ScCl2* → ScCl* + Cl* on the Sc/Si-terminated ScSi(010) surface (lattice constants c < a < b) / r2SCAN+rVV10//rev-vdW-DF2 (remark: this method puts whole depositions too far uphill; the program warned about an electronic state) / ΔE_r (each adsorbed species calculated separately): 0.85 eV
rutile magnesium fluoride (P4_2/mnm, tetragonal), P_i defect, in the growth that favours it most, with chemical potentials relative to the elements of 0 eV for P / r2SCAN with HSE06 band edges (remark: a lower state may be missing; an unsure finite-size correction; not checked against measurements) / E_f(q = +5, E_F = E_VBM): -11.38 eV / E_f(q = +3, E_F = E_VBM): -6.62 eV / E_f(q = +2, E_F = E_VBM): -2.97 eV / E_f(q = -3, E_F = E_VBM): 30.29 eV
Si(100)-(2×1), with one H on each dimer atom, reaction Si-H* + AlCl3 → Si-AlCl2* + HCl (ligand exchange on a hydrogen-ended surface), 1.18 nm² cell / r2SCAN+rVV10 (remark: not checked against measurements) / reactant adsorption energy (negative if bound): -0.72 eV / energy of the separated products relative to the separated reactants: 0.99 eV / energy of the adsorbed products relative to the separated reactants, before desorption: 0.41 eV / E_des (product): 0.58 eV
breaking in water of the silicon–oxygen bond of Si(OSiH3)F2-OSiH3, a cluster mimicking SiO2, by NH2OH binding through its own oxygen, 3 further explicit waters, etchant at 1 mol/L, an alternative to the lowest path found, associative path / r2SCAN-D4/SMD//B3LYP-D4 (remark: this method missed its lab check) / Gibbs free energy of activation ΔG‡ at 25 °C for the greatest climb from the reactants or any previously reached minimum: 46.0 kJ/mol
gallium nitride, Se_N defect, charge +1 / r2SCAN + T-matrix (remark: not checked against measurements; the defect's scattering is probably a little low; a weak resonance can come from the cell's size) / frequency of resonant phonon scattering: 3.3 THz
tungsten (Im-3m, cubic), free-standing (100) slab, 0.48 nm thick,, 3 atomic layers, 300 K, current along [011] / PBEsol + non-self-consistent spin-orbit coupling on rescaled r2SCAN geometries (remark: not checked against measurements; functionals differ widely on its moments; run without spin, though it may be magnetic) / ballistic conductance per unit width: 9.42 G₀/nm / ballistic conductance per unit cross-sectional area: 1.54 ×10¹⁵ S/m² / ballistic conductance per area normalized to the bulk value: 1.87 / (σ/τ)/(σ/τ)_bulk at equal constant τ: 0.835
the reaction Ta((CH3)3CNH)(NH3)* → Ta((CH3)3CNH)(NH2)* + H* on N-terminated ε-TaN(10-11) / optB88-vdW//rev-vdW-DF2 (remark: the same calculation in rev-vdW-DF2 missed its lab check; the barrier may be too low, as DFT didn't follow the whole path) / barrier height from the adsorbed reactant to the transition state: 0.54 eV
hydroxylated MgO(111) whose bridging OH density is 13.1 nm⁻², reaction O-H* + SiMe3(NMe2) → O-SiMe3* + HNMe2 (first ligand exchange), 0.91 nm² cell / HSE06-D3(BJ)//r2SCAN+rVV10 (remark: r2SCAN+rVV10 missed its lab check on barriers; a lower path may exist; other bonds change too; the saddle covers only part of the step) / activation barrier relative to the adsorbed state: 1.92 eV / energy of the transition state above the separated reactants: 1.16 eV / reverse barrier from the adsorbed products: 2.76 eV / overall activation energy, largest rise from any state to a later one, with desorption included: 1.92 eV